DFT results

Task: estimate the DFT-PBEsol result for Mn2CoNi (space group Pmmm) (+1.5% biaxial strain in the (100) plane).
Answer: magnetic moment 0.2 μB per atom

Task: estimate the DFT-PBE result for MnFe₃ (space group Cmmm, no. 65).
Answer: magnetic moment 1.8 μB per atom